Computed values

crystal	symmetry	functional	result
magnesium nickel antimonide (Mg4NiSb)	Immm, No. 71	DFT-r2SCAN	mean Bader charge (Mg) 1.43 e; mean Bader charge (Ni) -3.08 e; mean Bader charge (Sb) -2.63 e
copper titanium telluride (Cu3TiTe4)	P-43m, No. 215	r2SCAN+rVV10	mean Bader charge (Cu) 0.12 e; mean Bader charge (Ti) 1.46 e; mean Bader charge (Te) -0.46 e
Pb2SbBr	R-3m, No. 166	r2SCAN+rVV10	mean Bader charge (Pb) 0.71 e; mean Bader charge (Sb) -0.75 e; mean Bader charge (Br) -0.67 e
Sr-Cu-Sn compound SrCu2Sn	R-3m, No. 166	DFT-r2SCAN	mean Bader charge (Sr) 1.38 e; mean Bader charge (Cu) -0.42 e; mean Bader charge (Sn) -0.54 e